Compound & System & Functional & Internuclear separation R(Zr–C) [Å] & Internuclear separation R(Zr–Cl) [Å] & Angle between the Zr–C and Zr–Cl bonds [degrees] \\
\hline
gaseous ZrMeCl⁻ & doublet, anion of: chloro(methyl)zirconium & ωB97X-D3(BJ) & 2.236 & 2.435 & 145 \\